First-principles data

C3 Hf1 Ta3 (space group R3m, No. 160), Ti_Ta center (site 3 of 3), sublattice concentration 1/12 / BEEF-vdW / density of states within about 0.4 eV of the Fermi level: 0.433 states/eV per atom
As1 Bi2 Sb1 Sc4 (space group P2/m, No. 10), V_Bi^0 center (site 2 of 2), 32 atoms per supercell / HISS / density of states within about 0.4 eV of the Fermi level: 0.171 states/eV per atom
RhPdCuIn (space group F-43m) / HSE / density of states within about 0.4 eV of the Fermi level: 0.185 states/eV per atom
Ca2 Ga4 In1 Pt3 (space group P-4m2, No. 115), Pt_Ga^0 center (site 1 of 3), 30 atoms per supercell / HSE / density of states within about 0.4 eV of the Fermi level: 0.369 states/eV per atom
Cu1 Mg1 P1 (space group P63/mmc, No. 194), Ga_Mg center, doped with 25% gallium / HSE03 / density of states within about 0.4 eV of the Fermi level: 0.143 states/eV per atom
Fe4 Ti1 Zn1 (space group F-43m, No. 216), Mg_Zn center, sublattice concentration 1/4 / r2SCAN+rVV10 (remark: doubtful) / density of states within about 0.4 eV of the Fermi level: 0.767 states/eV per atom / spin polarisation near the Fermi level: -44.37 % / net spin moment of the cell: 30.19 μB / largest spin moment on one atom: 2.461 μB
Cs4CuNi3As4 (space group P1) / HSE / density of states within about 0.4 eV of the Fermi level: 0.372 states/eV per atom
Co1 Ni4 Si10 (space group C2/m, No. 12), V_Ni^0 center (site 2 of 2), 45 atoms per supercell / r²SCAN / density of states within about 0.4 eV of the Fermi level: 0.231 states/eV per atom
Sb4 Sn3 (space group C2/m, No. 12) / optB88-vdW / density of states within about 0.4 eV of the Fermi level: 0.398 states/eV per atom
Hf1 Si6 Ta1 Zr1 (space group P2, No. 3), V_Hf^0 center, 36 atoms per supercell / r2SCAN+SOC / density of states within about 0.4 eV of the Fermi level: 0.312 states/eV per atom
Ag3AsO4 (space group P-43n), Cd substituting for Ag, 1 in 12 / HSE / density of states within about 0.4 eV of the Fermi level: 0.045 states/eV per atom
Al6 Ga3 Zn2 (space group R-3m, No. 166), V_Al^0 center (next to 9 Al and 3 Zn), 44 atoms per supercell / r²SCAN / density of states within about 0.4 eV of the Fermi level: 0.354 states/eV per atom